Calculated properties

With DFT (r2SCAN), we obtain for ZnSc5Se4 (I4/m) (remark: metallic, and in good metals electrons carry most of the heat) a Pugh's ratio B/G of 1.59, a longitudinal sound velocity of 5.49 km s⁻¹, a transverse sound velocity of 3.21 km s⁻¹, an average acoustic velocity of 3.56 km s⁻¹, a Debye temperature (ΘD) of 387 K and a κL,min of 0.89 W m⁻¹ K⁻¹.
Calculations on Ca2Fe2P2N (C2/m) with DFT (r2SCAN) yield a Pugh's ratio B/G of 1.57, a longitudinal sound velocity of 6.04 km s⁻¹, a transverse sound velocity of 3.54 km s⁻¹, an average acoustic velocity of 3.93 km s⁻¹, a Debye temperature (ΘD) of 460 K and a κL,min of 1.1 W m⁻¹ K⁻¹.
With r2SCAN+rVV10, we obtain for Ca3SbP (Cmcm) a Pugh's ratio B/G of 1.73, a longitudinal sound velocity of 5.04 km s⁻¹, a transverse sound velocity of 2.88 km s⁻¹, an average acoustic velocity of 3.20 km s⁻¹, a Debye temperature (ΘD) of 308 K and a κL,min of 0.63 W m⁻¹ K⁻¹.
Calculations on Ca5MgPd6 (Immm) with DFT (r2SCAN) (remark: metallic, and in good metals electrons carry most of the heat) yield a Pugh's ratio B/G of 2.89, a longitudinal sound velocity of 4.04 km s⁻¹, a transverse sound velocity of 1.97 km s⁻¹, an average acoustic velocity of 2.21 km s⁻¹, a Debye temperature (ΘD) of 240 K and a κL,min of 0.59 W m⁻¹ K⁻¹.
With DFT (r2SCAN), we obtain for LaAg9Zn3 (C2/m) (remark: metallic, and in good metals electrons carry most of the heat) a Pugh's ratio B/G of 3.58, a longitudinal sound velocity of 3.73 km s⁻¹, a transverse sound velocity of 1.68 km s⁻¹, an average acoustic velocity of 1.90 km s⁻¹, a Debye temperature (ΘD) of 215 K and a κL,min of 0.57 W m⁻¹ K⁻¹.
With r2SCAN+rVV10, we obtain for C8H10BLiO10 (P-1) a Pugh's ratio B/G of 2.13, a longitudinal sound velocity of 3.50 km s⁻¹, a transverse sound velocity of 1.88 km s⁻¹, an average acoustic velocity of 2.10 km s⁻¹, a Debye temperature (ΘD) of 294 K and a κL,min of 0.90 W m⁻¹ K⁻¹.
Calculations on BaSrPdF6 (Aea2) with DFT (r2SCAN) yield a Pugh's ratio B/G of 3.06, a longitudinal sound velocity of 4.39 km s⁻¹, a transverse sound velocity of 2.09 km s⁻¹, an average acoustic velocity of 2.36 km s⁻¹, a Debye temperature (ΘD) of 274 K and a κL,min of 0.73 W m⁻¹ K⁻¹.
With DFT (r2SCAN), we obtain for Sr2NiSbN (P4/mmm) (remark: metallic, and in good metals electrons carry most of the heat) a Pugh's ratio B/G of 1.65, a longitudinal sound velocity of 4.72 km s⁻¹, a transverse sound velocity of 2.73 km s⁻¹, an average acoustic velocity of 3.03 km s⁻¹, a Debye temperature (ΘD) of 318 K and a κL,min of 0.70 W m⁻¹ K⁻¹.
Calculations on CaInAl (Pnma) with DFT (r2SCAN) (remark: metallic, and in good metals electrons carry most of the heat) yield a Pugh's ratio B/G of 1.63, a longitudinal sound velocity of 4.69 km s⁻¹, a transverse sound velocity of 2.73 km s⁻¹, an average acoustic velocity of 3.02 km s⁻¹, a Debye temperature (ΘD) of 309 K and a κL,min of 0.66 W m⁻¹ K⁻¹.
Calculations on Ba2Au3InGa4 (P-4m2) with DFT (r2SCAN) (remark: metallic, and in good metals electrons carry most of the heat) yield a Pugh's ratio B/G of 2.40, a longitudinal sound velocity of 3.36 km s⁻¹, a transverse sound velocity of 1.74 km s⁻¹, an average acoustic velocity of 1.94 km s⁻¹, a Debye temperature (ΘD) of 202 K and a κL,min of 0.46 W m⁻¹ K⁻¹.
With DFT (r2SCAN), we obtain for Sr2Pd2Ag (Immm) (remark: metallic, and in good metals electrons carry most of the heat) a Pugh's ratio B/G of 2.63, a longitudinal sound velocity of 3.64 km s⁻¹, a transverse sound velocity of 1.83 km s⁻¹, an average acoustic velocity of 2.05 km s⁻¹, a Debye temperature (ΘD) of 210 K and a κL,min of 0.48 W m⁻¹ K⁻¹.
Calculations on GaSn2Bi (I-42d) with r2SCAN+rVV10 (remark: metallic, and in good metals electrons carry most of the heat) yield a Pugh's ratio B/G of 2.01, a longitudinal sound velocity of 3.37 km s⁻¹, a transverse sound velocity of 1.85 km s⁻¹, an average acoustic velocity of 2.06 km s⁻¹, a Debye temperature (ΘD) of 190 K and a κL,min of 0.38 W m⁻¹ K⁻¹.
Calculations on Y3Mg3RhCuAl (P-6) with DFT (r2SCAN) (remark: metallic, and in good metals electrons carry most of the heat) yield a Pugh's ratio B/G of 2.36, a longitudinal sound velocity of 4.76 km s⁻¹, a transverse sound velocity of 2.48 km s⁻¹, an average acoustic velocity of 2.77 km s⁻¹, a Debye temperature (ΘD) of 295 K and a κL,min of 0.69 W m⁻¹ K⁻¹.
With DFT (r2SCAN), we obtain for Nb3Mn2Ru (P4/mmm) (remark: metallic, and in good metals electrons carry most of the heat) a Pugh's ratio B/G of 2.52, a longitudinal sound velocity of 6.30 km s⁻¹, a transverse sound velocity of 3.21 km s⁻¹, an average acoustic velocity of 3.60 km s⁻¹, a Debye temperature (ΘD) of 437 K and a κL,min of 1.2 W m⁻¹ K⁻¹.
Calculations on Ag3Sn2GeTe6 (C2/m) with r2SCAN+rVV10 (remark: metallic, and in good metals electrons carry most of the heat) yield a Pugh's ratio B/G of 2.17, a longitudinal sound velocity of 3.66 km s⁻¹, a transverse sound velocity of 1.96 km s⁻¹, an average acoustic velocity of 2.19 km s⁻¹, a Debye temperature (ΘD) of 218 K and a κL,min of 0.48 W m⁻¹ K⁻¹.
Calculations on Sr2Pt2Zn (Immm) with DFT (r2SCAN) (remark: metallic, and in good metals electrons carry most of the heat) yield a Pugh's ratio B/G of 2.26, a longitudinal sound velocity of 3.59 km s⁻¹, a transverse sound velocity of 1.89 km s⁻¹, an average acoustic velocity of 2.12 km s⁻¹, a Debye temperature (ΘD) of 220 K and a κL,min of 0.50 W m⁻¹ K⁻¹.